We ran GGA-PBEsol on the Al_Zn defect (site 2 of 2) in CdS2Zn in R3m, #160 (1/8 substitution) and found that its substitution energy E_sub is 0.58 eV. We ran vdW-DF-C09 on the Si_Ga defect (site 3 of 3) in Ga3InP4 in R3m, #160 (biaxially strained by +3% in the (0001) plane ({111} in cubic notation), substituted fraction 1/12) (remark: doubtful: it includes the strain energy of another functional's geometry) and found that its substitution energy E_sub is 1.13 eV. When the S_Sb defect in CuSbSr in P63/mmc, #194 (1/8 substitution) is calculated with r²SCAN (remark: doubtful), the substitution energy E_sub is 0.07 eV. When the O_N defect (site 1 of 4) in Al5As2GaN4 in P3m1, #156 (1/16 substitution) is calculated with MACE-MPA-0 (machine-learned potential), the substitution energy E_sub is -1.27 eV. We ran SevenNet-l3i5 (machine-learned potential) on the P_Se defect in Pb2SSe in R-3m, #166 (1/7 substitution) and found that its substitution energy E_sub is 1.29 eV. We ran GGA-PBEsol on the O_P defect in AsNbP in C2/m, #12 (1/12 substitution) and found that its substitution energy E_sub is -0.41 eV. We ran LDA on the O_B defect in AlB2-type magnesium diboride (1/16 substitution) and found that its substitution energy E_sub is -1.92 eV. We ran GGA-PBE on the Ge_As defect in AsNbPTa in Imm2, #44 (1/9 substitution) (remark: doubtful) and found that its substitution energy E_sub is 0.90 eV. We ran r²SCAN on the N_O defect (site 2 of 3) in LaNaO6Zr2 in Imm2, #44 (1/18 substitution) and found that its substitution energy E_sub is 5.36 eV. When Ga substituting for Au (site 1 of 3) in AuCuSn2 in R3 (1 in 6) is calculated with PET-MAD-S 1.6 (machine-learned potential), the substitution energy E_sub is 0.48 eV. When the Ru_Co defect (next to 6 Co, 1 Ge and 6 Si) in Co4GeSi3 in R3, #146 (1/16 substitution) is calculated with GGA-PBE (remark: doubtful: it includes the strain energy of another functional's geometry), the substitution energy E_sub is 0.14 eV. When the As_P defect (next to 4 In) in AlGa2In2P5 in I-4m2, #119 (1/25 substitution) is calculated with r²SCAN (remark: doubtful: it includes the strain energy of another functional's geometry), the substitution energy E_sub is 0.11 eV. We ran MACE-MPA-0 (machine-learned potential) on the Ga_Tl defect in antiperovskite CTlY3 in Pm-3m, #221 (1/8 substitution) and found that its substitution energy E_sub is -0.01 eV. We ran SevenNet-l3i5 (machine-learned potential) on the Sb_S defect in Mg4SSe3 in Pm, #6 (1/4 substitution) and found that its substitution energy E_sub is 2.65 eV. When the C_N defect (site 2 of 8) in Ge5N8Si in Pm, #6 (1/16 substitution) is calculated with PET-OMat-S+D3(BJ) (machine-learned potential), the substitution energy E_sub is 2.68 eV. When the Nb_Mo defect in beta-molybdenum disilicide in P6222, #180 (1/9 substitution) is calculated with r²SCAN, the substitution energy E_sub is -0.15 eV. We ran optB86b-vdW on the Sn_Ga defect in AlGaO6Sc2 in R3, #146 (1/4 substitution) (remark: doubtful: it includes the strain energy of another functional's geometry) and found that its substitution energy E_sub is 2.54 eV. When the Ge_Sb defect (site 2 of 2) in As2Ga3Sb in P3m1, #156 (1/6 substitution) is calculated with PBE+D3 (remark: doubtful: it includes the strain energy of another functional's geometry), the substitution energy E_sub is 0.30 eV. When the Bi_Ge defect in GeMg2O6Sn in R3, #146 (1/4 substitution) is calculated with GGA-PBEsol, the substitution energy E_sub is 3.52 eV. We ran MACE-MPA-0 (machine-learned potential) on the W_Ti defect (site 2 of 2) in HfN2Ti in P2/m, #10 (1/6 substitution) and found that its substitution energy E_sub is 3.20 eV. We ran GGA-PBE on the Ga_Al defect in ruthenium aluminide in R-3m, #166 ((111)-oriented, in-plane biaxial strain of -1.5%, 1 of 16 sites doped) (remark: doubtful: it includes the strain energy of another functional's geometry) and found that its substitution energy E_sub is 0.74 eV. When the P_Sb defect (site 2 of 2) in BiGa4Sb3 in P-4m2, #115 (1/12 substitution) is calculated with GGA-PBE (remark: doubtful), the substitution energy E_sub is -0.09 eV. When the Br_Se defect in milotaite (PdSbSe) (1/8 substitution) is calculated with PET-OMAD-S (machine-learned potential), the substitution energy E_sub is 0.42 eV. We ran MACE-MPA-0 (machine-learned potential) on the Cl_S defect in zirconium oxysulfide in P213, #198 (1/8 substitution) and found that its substitution energy E_sub is -0.15 eV. We ran GGA-PBE on the I_Se defect in Cd2Hg2SeTe3 in P3m1, #156 (1/4 substitution) (remark: doubtful: it includes the strain energy of another functional's geometry) and found that its substitution energy E_sub is -0.20 eV. When the La_Ba defect (site 1 of 2) in Ba2O9SrTi3 in Amm2, #38 (1/4 substitution) is calculated with vdW-DF2 (remark: doubtful: it includes the strain energy of another functional's geometry), the substitution energy E_sub is -0.75 eV. We ran r²SCAN on the In_Si defect in Ge7Si in P3m1, #156 (1/4 substitution) (remark: doubtful) and found that its substitution energy E_sub is 0.60 eV. When Bi substituting for S (next to 6 Pb) in Pb2SnS2Te in P3m1 (1 in 8) is calculated with GGA-PBE (remark: doubtful), the substitution energy E_sub is 1.92 eV. We ran GGA-PBEsol on P substituting for O (next to 1 Ti and 2 Zr) in ZrTiO4 in Pmc21 (1 in 16) and found that its substitution energy E_sub is 6.51 eV. We ran GGA-PBEsol on the Zr_Ta defect (next to 7 Ge and 3 Si) in Ge5SiTa3 in C2, #5 (1/9 substitution) and found that its substitution energy E_sub is -0.91 eV. We ran GGA-PBE on the P_Se defect in Cd2SSe in P3m1, #156 (1/9 substitution) (remark: doubtful: it includes the strain energy of another functional's geometry) and found that its substitution energy E_sub is 2.06 eV. When the I_S defect in Bi3STe2 in P-3m1, #164 (1/6 substitution) is calculated with PBE+D3(BJ), the substitution energy E_sub is 0.07 eV.